First-principles data

Compound; Space group; Theory; Energy relative to the composition-weighted average of Sr2NH and Ca2NH in their Fd-3m forms [meV per atom]
SrCaNH; Imma; MS2; 22.54